Calculated properties

crystal	symmetry	method	remark	formation energy from the elements [eV atom⁻¹]
Ag4SnSb	P4mm	r²SCAN	-	0.06
triclinic Cu$_{2}$TlAlSeS$_{3}$	P1	GAM	-	-0.23
tetragonal CdZnPb$_{2}$Sb$_{4}$	I$\bar{4}$	LDA	-	0.06
trigonal Ca$_{2}$Ga$_{2}$S$_{5}$	P$\bar{3}$m1	r2SCAN+D3(BJ)	-	-1.57
Mg2La3In	Cmmm	HSE06	doubtful: it includes the strain energy of another functional's geometry	-0.34
MoNi2Al	P4/mmm	vdW-DF-C09	doubtful: it includes the strain energy of another functional's geometry	-0.33
Be5S4Te	I-4m2	LDA	-	-0.97
cubic Ca$_{2}$RuH$_{6}$	Fm$\bar{3}$m	RPA@r2SCAN	-	-0.62
tetragonal Tl$_{2}$PtBr$_{5}$F	I4mm	r²SCAN	-	-0.98
monoclinic BaW$_{2}$O$_{6}$	C2/m	LDA	doubtful: it includes the strain energy of another functional's geometry	-2.70
orthorhombic MoPt	Pmma	GGA-PBEsol	-	-0.36
monoclinic Ba$_{4}$SiGeTe$_{8}$	Pm	PET-OMat-S (machine-learned potential)	-	-1.05
cubic Cs$_{2}$SrSnCl$_{6}$	Fm$\bar{3}$m	vdW-DF-cx	doubtful: it includes the strain energy of another functional's geometry	-2.21
orthorhombic BaScZn$_{4}$	Pmmm	GGA-PBEsol	-	-0.18
SrPdCu4	P-6m2	SCAN+rVV10	-	-0.20
Mg4Zn2S4TeSe	Cm	PET-OMAD-S+D3(BJ) (machine-learned potential)	-	-1.11
monoclinic Zn$_{2}$SnTeSe$_{3}$	Cm	HSE06	-	-0.58
LaYO3	P63/mmc	r2SCAN+rVV10	-	-3.79
monoclinic In$_{4}$NP$_{3}$	Cm	SOGGA	-	-0.04
NaLiO	F-43m	GGA-PBEsol	-	-1.43
Sc2NiAg	Fm-3m	GGA-PBEsol	-	-0.35
Ca2Zn3	Immm	r2SCAN+D4	doubtful: it includes the strain energy of another functional's geometry	-0.26
tetragonal Ti$_{2}$TaIn	P4/mmm	PET-OMat-S (machine-learned potential)	-	-0.14
LiAgIn2Se3Te	P1	GGA-PBEsol	-	-0.55